Calculated properties

formula & case & functional & remark & s-channel spin population in the atom's projector augmented-wave sphere [electrons] \\
\hline
amorphous InGaZnO$_{4}$ (a-InGaZnO$_{4}$) & H atom (neighbours Zn at 1.65 Å (which has 4 O), Zn at 2.11 Å (3 O), In at 2.25 Å (3 O); nearest O at 2.65 and 2.71 Å) at an O vacancy holding one H (charge 0; as H on metal; the missing O was bonded to 1 In and 3 Zn; nearest metals In at 1.6 Å, Zn at 2.2 Å, Zn at 2.3 Å, Zn at 3.0 Å and In at 3.2 Å) & r2SCAN & a learned potential made the glass; it may ionize in a larger cell; this form is never the stable one in HSE06 & 0.042 \\